compound & system & functional & remark & log10 of the excess O²⁻ hopping rate in s⁻¹ over the lowest barrier, charge state -2, at 100 °C & log10 of the excess O²⁻ hopping rate in s⁻¹ over the lowest barrier, charge state -2, at 250 °C & log10 of the excess O²⁻ hopping rate in s⁻¹ over the lowest barrier, charge state -2, at 400 °C \\
\hline
interstitial O in amorphous In-Ga-O with an In/Ga atomic ratio of 1/1 & site-averaged & DD-PBE0 + transition-state theory with r²SCAN prefactors & a learned potential made the glass; not checked against measurements; it may sooner change its charge at some sites; a lower hop is often missed & 1.4 & 4.8 & 6.7 \\